Relaxed structures from a DFT study of S on P's site at the In core of the 90° Shockley partial in InP (F-43m)

They can include metastable forms and reference structures, such as a clean host or a free molecule. Learned potentials proposed many of the starting structures, and made any amorphous part.

The defect in the dipole's cell (In288P287S, charge -1), relaxed in r2SCAN:
576
Lattice="20.4103 -20.5032 0.021 22.9027 20.5032 -0.0398 0 0 16.707" pbc="T T T"
P 21.239 -17.516 0.043
In 23.62 -16.64 0.041
P 16.284 -14.088 0.033
P 23.52 -14.086 0.015
In 18.7 -13.237 0.025
P 11.415 -10.666 0.037
P 18.676 -10.674 0.014
In 13.842 -9.806 0.012
In 21.09 -9.82 0.004
In 8.952 -6.386 0.033
P 37.696 -3.915 0.011
In 3.975 -2.993 0.049
P 39.783 -0.447 0
P 36.895 2.937 0.033
In 39.301 3.852 0.013
P 17.441 6.448 -0.013
P 24.598 6.426 -0.018
P 31.886 6.355 0.025
In 34.309 7.247 0.008
In 19.832 7.293 -0.016
In 27.022 7.264 -0.013
P 19.838 9.843 -0.004
P 27.052 9.829 -0.006
In 15.045 10.64 0.008
In 22.237 10.693 -0.007
In 29.473 10.676 0.006
P 22.187 13.248 0.003
P 29.44 13.246 -0.003
In 17.393 14.045 -0.004
In 24.591 14.098 -0.001
P 24.472 16.655 0
In 19.644 17.499 0
P 8.863 -3.815 0.053
P 3.613 -0.444 0.111
In 1.183 0.439 0.077
In 8.243 0.432 0.121
In 31.887 3.767 0.064
P 15.007 13.183 0.052
In 33.206 -3.079 0.221
In 14.551 0.591 0.186
P 33.951 -0.612 0.838
In 12.065 0.593 1.466
P 35.977 -0.614 1.811
P 12.757 -3.725 1.944
P 29.997 -0.495 1.915
In 12.675 -6.307 2.042
P 27.218 -3.864 2.04
In 29.619 -3.039 2.04
P 22.934 -0.424 2.037
In 25.379 0.447 1.955
P 11.425 3.031 2.013
P 25.707 2.994 2.038
In 28.169 3.816 2.039
In 6.758 3.896 2.047
In 13.79 3.943 2.041
In 9.072 7.283 2.026
P 17.635 -17.508 2.134
In 20.037 -16.647 2.13
P 19.915 -14.092 2.111
P 27.091 -14.065 2.066
In 15.025 -13.274 2.12
In 22.317 -13.236 2.103
P 15.034 -10.689 2.108
P 22.286 -10.681 2.09
P 29.451 -10.683 2.065
In 31.864 -9.9 2.07
In 10.215 -9.771 2.129
In 17.459 -9.828 2.104
In 24.686 -9.82 2.082
P 31.846 -7.369 2.065
P 17.513 -7.259 2.102
P 24.718 -7.267 2.073
P 10.232 -7.178 2.119
In 19.94 -6.404 2.087
In 27.121 -6.42 2.063
P 5.227 -3.831 2.142
P 20.091 -3.843 2.086
In 36.514 -3.124 2.116
In 22.516 -2.965 2.057
In 15.286 -2.927 2.06
P 15.901 -0.439 2.112
In 18.275 0.433 2.098
In 40.863 0.444 2.11
P 4.398 2.983 2.098
P 18.506 2.989 2.071
In 35.544 3.705 2.099
In 20.901 3.864 2.07
P 35.505 6.312 2.087
P 21.001 6.421 2.077
P 28.243 6.388 2.066
P 13.844 6.473 2.069
In 30.678 7.236 2.114
In 16.249 7.27 2.077
In 23.407 7.28 2.077
P 16.246 9.811 2.093
P 23.434 9.839 2.086
P 30.704 9.822 2.094
In 18.633 10.679 2.089
In 25.847 10.689 2.088
P 18.578 13.229 2.102
P 25.811 13.252 2.092
In 20.966 14.091 2.091
In 28.226 14.108 2.098
P 20.836 16.645 2.096
In 23.222 17.508 2.085
P 22.872 20.058 2.087
In 34.229 -6.543 2.19
In 7.642 -2.936 2.183
In 4.803 0.448 2.191
P 33.025 2.881 2.209
P 34.167 -4.014 2.342
P 7.244 -0.394 2.284
In 32.313 0.401 2.518
P 12.321 -0.423 3.856
In 28.814 0.417 3.977
P 30.626 -4.088 4.108
P 23.669 -3.849 4.143
In 26.075 -2.987 4.122
In 11.648 -2.887 4.102
P 26.424 -0.441 4.094
P 39.571 -0.436 4.116
In 37.072 0.407 4.118
P 29.351 2.939 4.148
P 14.925 2.975 4.114
P 7.883 3.096 4.149
In 10.272 3.937 4.116
In 24.511 3.852 4.137
P 10.263 6.474 4.113
P 21.231 -17.521 4.216
In 23.622 -16.657 4.21
P 16.272 -14.109 4.203
P 23.507 -14.105 4.189
In 18.689 -13.252 4.197
In 25.902 -13.255 4.173
P 11.42 -10.683 4.208
P 18.673 -10.69 4.186
P 25.852 -10.706 4.168
In 28.249 -9.876 4.158
In 13.833 -9.776 4.188
In 21.084 -9.832 4.178
P 21.132 -7.274 4.169
P 28.24 -7.339 4.153
P 13.86 -7.187 4.164
In 30.656 -6.604 4.158
In 16.31 -6.368 4.187
In 23.538 -6.404 4.157
In 9.03 -6.251 4.214
P 37.669 -3.877 4.243
P 16.43 -3.803 4.19
P 9.073 -3.641 4.224
In 3.931 -2.998 4.216
In 18.898 -2.963 4.171
P 3.54 -0.454 4.205
P 19.356 -0.431 4.224
In 1.128 0.43 4.206
In 14.719 0.404 4.192
In 21.79 0.44 4.16
P 22.087 2.991 4.15
P 36.847 2.964 4.175
In 17.315 3.84 4.153
In 39.279 3.829 4.168
P 17.408 6.398 4.168
P 24.618 6.416 4.155
P 31.873 6.36 4.224
In 34.31 7.226 4.182
In 12.66 7.288 4.157
In 19.802 7.265 4.166
In 27.042 7.267 4.158
P 12.644 9.821 4.156
P 19.819 9.822 4.179
P 27.082 9.84 4.168
In 15.054 10.617 4.191
In 22.218 10.682 4.174
In 29.504 10.717 4.181
P 15.023 13.147 4.236
P 22.166 13.238 4.182
P 29.512 13.303 4.175
In 17.38 14.075 4.197
In 24.567 14.089 4.177
P 24.434 16.644 4.177
In 19.614 17.525 4.173
In 31.845 3.779 4.287
In 32.921 -3.144 4.409
In 8.378 0.585 4.411
P 32.201 -0.655 4.925
In 10.863 0.588 5.665
P 30.161 -0.668 5.855
P 29.447 -10.691 6.247
P 24.693 -7.285 6.249
In 27.096 -6.458 6.243
P 27.156 -3.908 6.219
P 20.1 -3.85 6.246
In 29.557 -3.159 6.18
In 22.525 -2.977 6.241
P 36.057 -0.453 6.249
P 22.946 -0.439 6.244
In 40.777 0.423 6.235
In 25.359 0.451 6.224
P 11.441 3.037 6.178
P 18.484 2.982 6.245
P 25.693 2.997 6.235
In 20.893 3.846 6.236
In 28.143 3.836 6.226
In 13.831 3.865 6.218
P 13.84 6.417 6.23
P 20.999 6.406 6.248
In 9.069 7.272 6.213
In 23.407 7.265 6.243
P 22.833 20.072 6.239
P 17.594 -17.519 6.302
In 20.004 -16.667 6.297
P 19.897 -14.107 6.288
P 27.085 -14.074 6.274
In 22.301 -13.253 6.277
In 15.064 -13.236 6.295
P 15.05 -10.663 6.272
P 22.27 -10.695 6.269
In 31.853 -9.884 6.268
In 10.22 -9.783 6.299
In 17.474 -9.821 6.274
In 24.669 -9.836 6.252
P 31.833 -7.356 6.271
P 17.526 -7.259 6.26
P 10.234 -7.19 6.295
In 34.225 -6.527 6.332
In 19.949 -6.406 6.258
In 12.672 -6.307 6.276
P 5.206 -3.856 6.284
P 12.743 -3.72 6.279
In 36.445 -2.988 6.318
In 7.612 -2.93 6.284
In 15.25 -2.913 6.301
P 6.997 -0.441 6.332
In 4.632 0.423 6.319
In 18.122 0.437 6.299
P 4.386 2.979 6.276
In 35.629 3.819 6.305
In 6.756 3.884 6.263
P 28.238 6.402 6.253
P 35.552 6.393 6.272
In 16.234 7.26 6.26
In 30.673 7.25 6.305
P 16.238 9.805 6.285
P 23.432 9.825 6.255
P 30.703 9.83 6.276
In 18.624 10.683 6.267
In 25.845 10.673 6.255
P 18.568 13.234 6.287
P 25.802 13.234 6.256
In 20.952 14.107 6.266
In 28.214 14.092 6.255
P 20.815 16.662 6.267
In 23.201 17.523 6.259
P 34.148 -4.007 6.42
P 15.659 -0.376 6.414
P 33.192 2.966 6.362
In 33.631 0.451 6.697
P 10.578 -0.442 8.036
In 29.176 0.398 8.138
P 26.652 -0.441 8.224
In 25.887 -13.214 8.344
P 25.856 -10.672 8.344
In 28.26 -9.848 8.333
P 28.26 -7.308 8.335
P 13.893 -7.234 8.339
In 23.542 -6.401 8.342
P 30.658 -3.964 8.312
P 16.485 -3.845 8.344
P 23.687 -3.841 8.331
In 18.931 -2.985 8.343
In 26.1 -2.963 8.316
In 11.275 -2.909 8.27
P 19.36 -0.45 8.336
In 21.769 0.442 8.316
P 7.94 2.979 8.328
P 22.073 2.991 8.328
P 29.409 2.953 8.282
P 15.006 3.11 8.331
In 10.298 3.9 8.274
In 17.382 3.91 8.338
In 24.497 3.859 8.323
P 10.26 6.442 8.294
P 24.602 6.416 8.337
P 17.442 6.451 8.346
In 12.662 7.259 8.315
In 19.833 7.296 8.337
In 27.028 7.253 8.345
P 12.651 9.795 8.324
P 19.836 9.845 8.35
P 27.055 9.818 8.349
In 22.233 10.698 8.342
P 22.178 13.252 8.346
In 24.58 14.1 8.342
P 24.454 16.656 8.336
P 21.216 -17.524 8.383
In 23.603 -16.658 8.372
P 16.276 -14.104 8.387
P 23.505 -14.103 8.364
In 18.689 -13.247 8.379
P 11.419 -10.681 8.394
P 18.671 -10.682 8.368
In 13.841 -9.809 8.369
In 21.084 -9.826 8.359
P 21.131 -7.265 8.352
In 30.659 -6.495 8.351
In 8.95 -6.379 8.382
In 16.333 -6.4 8.354
P 37.632 -3.853 8.409
P 8.858 -3.821 8.381
In 3.957 -2.987 8.373
P 3.546 -0.447 8.437
P 39.679 -0.434 8.355
In 37.198 0.341 8.435
In 1.119 0.425 8.379
In 8.196 0.408 8.399
P 36.863 2.927 8.376
In 31.895 3.759 8.441
In 39.265 3.828 8.365
P 31.889 6.349 8.388
In 34.319 7.226 8.377
In 15.04 10.656 8.371
In 29.475 10.67 8.367
P 14.989 13.196 8.42
P 29.442 13.237 8.35
In 17.355 14.106 8.367
In 19.592 17.523 8.357
In 33.007 -3.061 8.493
In 14.555 0.599 8.546
P 33.673 -0.705 8.88
In 12.065 0.605 9.807
P 12.755 -3.721 10.289
P 29.987 -0.51 10.346
In 25.406 0.435 10.314
P 27.089 -14.059 10.419
P 22.282 -10.686 10.444
P 29.456 -10.678 10.418
In 31.869 -9.883 10.427
In 24.68 -9.825 10.437
P 31.856 -7.353 10.421
P 24.709 -7.273 10.431
In 19.942 -6.404 10.442
In 27.11 -6.428 10.422
In 12.675 -6.304 10.395
P 27.199 -3.876 10.41
P 20.097 -3.843 10.442
In 22.525 -2.967 10.417
In 29.597 -3.043 10.407
In 15.286 -2.932 10.41
P 22.951 -0.427 10.393
In 40.871 0.432 10.433
P 4.394 2.987 10.435
P 11.428 3.042 10.365
P 18.508 2.987 10.425
P 25.717 2.986 10.395
In 28.184 3.801 10.397
In 6.756 3.903 10.381
In 20.903 3.861 10.421
In 13.791 3.951 10.393
P 21.004 6.418 10.427
P 28.251 6.378 10.423
P 13.845 6.481 10.424
In 9.072 7.289 10.374
In 16.248 7.281 10.433
In 23.408 7.281 10.426
P 23.435 9.84 10.432
In 18.63 10.691 10.437
In 25.846 10.692 10.434
P 18.573 13.239 10.441
P 25.809 13.255 10.434
In 20.961 14.1 10.435
In 28.224 14.113 10.437
P 20.834 16.649 10.428
In 23.217 17.51 10.422
P 22.884 20.059 10.428
P 17.621 -17.515 10.483
In 20.021 -16.656 10.473
P 19.914 -14.098 10.463
In 15.023 -13.282 10.477
In 22.313 -13.242 10.451
P 15.036 -10.694 10.462
In 10.217 -9.775 10.483
In 17.46 -9.829 10.457
P 17.516 -7.26 10.456
P 10.233 -7.18 10.469
In 34.221 -6.439 10.541
P 5.222 -3.827 10.471
In 7.637 -2.929 10.492
In 36.484 -2.879 10.503
P 15.902 -0.443 10.469
P 36.035 -0.398 10.545
In 4.786 0.449 10.486
In 18.276 0.431 10.45
In 35.577 3.653 10.492
P 35.515 6.284 10.453
In 30.689 7.22 10.483
P 16.243 9.822 10.452
P 30.708 9.811 10.455
P 34.152 -3.913 10.624
P 7.232 -0.39 10.62
P 33.056 2.836 10.561
In 32.399 0.313 10.776
P 12.307 -0.408 12.211
In 11.664 -2.878 12.449
In 28.82 0.42 12.374
In 37.418 0.413 12.442
In 23.619 -16.651 12.542
P 23.511 -14.1 12.541
In 18.707 -13.236 12.549
In 25.905 -13.246 12.522
P 18.683 -10.677 12.541
P 25.859 -10.698 12.522
In 28.257 -9.866 12.509
In 13.833 -9.778 12.538
In 21.093 -9.824 12.533
P 21.137 -7.268 12.527
P 28.251 -7.33 12.509
P 13.861 -7.188 12.514
In 30.665 -6.58 12.508
In 16.312 -6.369 12.54
In 23.543 -6.4 12.517
P 30.651 -4.065 12.472
P 37.703 -3.868 12.54
P 16.431 -3.805 12.541
P 23.677 -3.846 12.509
In 3.94 -2.997 12.543
In 18.899 -2.964 12.522
In 26.085 -2.987 12.498
P 3.583 -0.447 12.547
P 26.428 -0.441 12.472
In 1.154 0.435 12.541
In 14.714 0.408 12.541
In 21.79 0.441 12.506
P 29.364 2.94 12.516
P 14.925 2.976 12.465
P 22.088 2.992 12.502
P 7.872 3.089 12.492
In 17.316 3.841 12.504
In 10.266 3.944 12.459
In 24.512 3.855 12.485
In 39.306 3.856 12.534
P 17.409 6.398 12.519
P 24.618 6.42 12.505
P 10.26 6.48 12.466
In 34.316 7.217 12.53
In 12.66 7.296 12.511
In 19.804 7.265 12.513
In 27.041 7.274 12.504
P 12.646 9.831 12.512
P 19.824 9.82 12.52
P 27.081 9.848 12.516
In 15.049 10.652 12.54
In 22.221 10.685 12.52
In 29.504 10.722 12.531
P 22.172 13.241 12.523
P 29.51 13.313 12.522
In 17.389 14.095 12.535
In 24.573 14.094 12.52
P 24.444 16.651 12.518
In 19.658 17.521 12.533
P 21.231 -17.519 12.564
P 16.297 -14.086 12.559
P 11.421 -10.688 12.562
In 9.031 -6.251 12.558
P 9.074 -3.621 12.552
P 19.357 -0.432 12.575
P 39.841 -0.435 12.579
P 36.912 2.965 12.579
In 31.883 3.716 12.642
P 31.889 6.318 12.586
P 15.022 13.188 12.575
In 32.953 -3.104 12.73
In 8.425 0.582 12.689
P 32.288 -0.618 13.364
In 10.874 0.589 14.04
P 30.219 -0.632 14.245
In 29.611 -3.117 14.546
P 36.249 -0.462 14.539
P 11.428 3.041 14.526
P 19.916 -14.09 14.643
P 27.092 -14.06 14.627
In 15.073 -13.226 14.643
In 22.318 -13.238 14.632
P 15.054 -10.654 14.625
P 22.285 -10.682 14.624
P 29.458 -10.674 14.602
In 31.864 -9.86 14.624
In 10.218 -9.777 14.645
In 17.478 -9.815 14.627
In 24.684 -9.821 14.608
P 17.527 -7.255 14.615
P 24.713 -7.27 14.606
P 31.856 -7.325 14.623
P 10.231 -7.181 14.645
In 19.95 -6.402 14.613
In 27.119 -6.44 14.599
In 12.674 -6.31 14.625
P 27.207 -3.889 14.588
P 5.21 -3.826 14.636
P 20.096 -3.847 14.602
P 12.747 -3.72 14.628
In 7.642 -3.032 14.633
In 22.519 -2.974 14.596
In 36.535 -3.01 14.625
P 22.928 -0.434 14.599
In 18.122 0.438 14.648
In 25.332 0.464 14.572
In 40.97 0.457 14.644
P 4.393 3.012 14.629
P 18.484 2.983 14.596
P 25.69 3.007 14.587
In 20.893 3.85 14.586
In 6.769 3.902 14.603
In 13.829 3.86 14.568
In 28.137 3.856 14.567
P 13.836 6.413 14.581
P 21 6.411 14.599
P 28.235 6.418 14.603
P 35.56 6.409 14.632
In 30.676 7.248 14.641
In 9.077 7.288 14.568
In 16.231 7.26 14.606
In 23.407 7.273 14.592
P 16.239 9.807 14.624
P 23.435 9.835 14.606
P 30.703 9.831 14.624
In 18.631 10.668 14.61
In 25.848 10.685 14.605
P 18.589 13.216 14.613
P 25.809 13.252 14.608
In 20.974 14.091 14.62
In 28.223 14.103 14.605
P 20.858 16.643 14.622
In 23.239 17.515 14.62
P 22.975 20.072 14.635
P 17.634 -17.505 14.672
In 20.035 -16.647 14.658
In 34.247 -6.49 14.684
In 15.257 -2.913 14.653
S 6.985 -0.457 14.724
In 4.571 0.472 14.675
In 35.675 3.841 14.653
P 34.205 -3.951 14.762
P 15.657 -0.376 14.761
P 33.25 2.923 14.751
In 33.916 0.431 15.065
P 10.572 -0.459 16.381
In 29.118 0.435 16.454
In 11.291 -2.932 16.628
P 26.621 -0.427 16.573
In 37.377 0.392 16.617
P 29.397 2.977 16.628
In 10.299 3.896 16.632
P 10.256 6.438 16.649
In 25.903 -13.195 16.703
P 25.88 -10.649 16.698
In 28.285 -9.813 16.688
P 21.136 -7.26 16.705
P 28.309 -7.262 16.689
P 13.893 -7.232 16.692
In 16.333 -6.398 16.708
In 23.547 -6.396 16.694
In 30.714 -6.426 16.701
P 30.794 -3.865 16.674
P 16.481 -3.843 16.699
P 23.69 -3.836 16.682
In 18.925 -2.983 16.696
In 26.101 -2.956 16.66
P 19.352 -0.448 16.689
In 21.755 0.45 16.667
P 7.93 2.973 16.673
P 22.068 2.998 16.681
P 15.001 3.103 16.682
In 17.378 3.906 16.689
In 24.49 3.869 16.672
In 12.661 7.252 16.668
P 12.651 9.79 16.674
